Computed values

* trigonal Nb₂S₂SeTe (P3m1), P3m1 atomic arrangement with 27% mixed pairs: PBE+D3(BJ) calculated band gap 0.0 eV
* ordered W₀.₅Mo₀.₅S₂, ultrathin sheet, both in-plane lattice constants changed by +4%: DFT (PBEsol) calculated band gap 1.0 eV
* trigonal Mo₂SSe₂Te (P3m1): PBE+D3(BJ) calculated band gap 0.5 eV
* orthorhombic HfPtSi (Pnma), +3.6% equibiaxial strain in (001): r2SCANh calculated band gap 0.0 eV
* tetragonal BaSc₂Si₂ (P4mm): RPBE calculated band gap 0.7 eV
* tetragonal MoCrNi₂ (P4/mmm): DFT (PBEsol) (remark: doubtful) calculated band gap 0.0 eV
* TiTa3Mo4 (Cmm2), +1% biaxial strain in the (010) plane: DFT (PBE) calculated band gap 0.0 eV
* tetragonal Tl₂LiBiCl₆ (P4/mmm): revPBE calculated band gap 1.6 eV